Cr$_{8}$Rh (space group I4/mmm), neutral chromium vacancy defect (14-fold site), 27-atom cell, Rh-rich by HSE06 hybrid DFT (remark: doubtful: it includes the strain energy of another functional's geometry) -> E$_{form}$ 3.21 eV
GeTiZr (space group I4/mmm) by r2SCAN meta-GGA -> density ρ 6.471 g/cm³, mean nearest-neighbor separation 2.738 Å, average nearest-neighbor distance around Zr (CN = 5) 2.803 Å
Au$_{6}$CuIn$_{2}$ (space group P4$_{2}$/mnm) by PET-OMat-S (machine-learned potential) -> B$_{0}$ 108 GPa
Ru7CuAl6 (space group P4/mmm), Cd substituting for Al (site 1 of 3), 16.7% Cd by HSE06 hybrid DFT -> average DOS within approximately ±0.4 eV of the Fermi level 0.743 states/eV per atom